Computed values

Ca3Mn2O6 (I4/mmm); r2SCAN+U and HSE06; maximum polar LO phonon wavenumber 822 cm-1